Calculated properties

formula & case & functional & remark & ¹H isotropic hyperfine coupling constant [MHz] & ¹H hyperfine coupling tensor principal component (smallest in magnitude) [MHz] & principal hyperfine parameter Aii of ¹H (second largest in magnitude) [MHz] & ¹H A-tensor principal value (largest by absolute value) [MHz] \\
\hline
low-density amorphous InGaZnO4 (5.24 g/cm³) & H atom (neighbours Zn at 1.74 Å (which has 3 O), Zn at 1.76 Å (4 O); nearest O at 2.39 and 2.49 Å) with the most spin in its sphere at interstitial H (charge 0; as H on metal; nearest metals Zn at 1.7 Å, Zn at 1.8 Å, In at 3.0 Å, Zn at 3.1 Å and Ga at 3.5 Å) & r2SCAN & a learned potential made the glass; the structure isn't a minimum in HSE06; this form is never the stable one in HSE06 & 728 & 726 & 727 & 731 \\